Computed values

compound & space group & theory & bulk modulus [GPa] \\
\hline
La6Sn3O2 & I4/mmm & PBEsol & 64 \\
Cd2SnS3 & Immm & PET-MAD-S 1.6 (machine-learned potential) & 66 \\
Lu3CuAg2O6 & C2/m & SevenNet-0 (machine-learned potential) & 115 \\
Ni7Au & Fm-3m & PBEsol & 220 \\